Compound	Symmetry	System	Theory	Remark	Highest Γ-point phonon frequency [cm⁻¹]	experiment
Pb$_2$SSe	R$\bar{3}$m	-1.5% uniaxial strain along [1-100]	PBE	without LO-TO splitting	184	-
CoPtCu$_2$	Cmmm	-	MACE-MPA-0 (machine-learned potential)	without LO-TO splitting	239	-
AlBNP	P$\bar{6}$m2	-	PBE+D3(BJ)	doubtful; without LO-TO splitting	1023	-
CaPd$_2$P$_2$	I4/mmm	+3% biaxial strain in the (001) plane, other dimensions held	PBEsol	without LO-TO splitting	391	-
Lu$_2$NAs	P3m1	-	SevenNet-l3i5 (machine-learned potential)	doubtful: it relaxed to a cell whose proportions differ from the given one's by over 8%; without LO-TO splitting	476	-
Sc$_3$Al$_2$InN$_6$	P31m	-	PET-OMat-S (machine-learned potential)	without LO-TO splitting	647	-
zinc-blende beryllium sulphide	F$\bar{4}$3m	-1% uniaxial strain along [001]	r2SCAN	without LO-TO splitting	568	-
ZrZn3	Pm-3m	-	WC	without LO-TO splitting	222	-
Ti$_3$Mo$_4$	C2/m	-	PET-OMAD-S (machine-learned potential)	without LO-TO splitting	274	-
HfO$_2$ (hafnium dioxide)	P$\bar{3}$m1	+5.4% shear strain between [11-20] and [0001]	PBE+D3(BJ)	without LO-TO splitting	556	unstrained HfO2 (monoclinic, P21/c): highest zone-centre phonon 774 cm⁻¹ (highest Raman-active mode, Raman spectroscopy)
Cu$_4$NH	P$\bar{4}$3m	-	PET-OMat-S (machine-learned potential)	without LO-TO splitting	1234	-
perovskite caesium calcium chloride	-	-1.5% biaxial strain in the (110) plane	r2SCAN+rVV10	without LO-TO splitting	313	-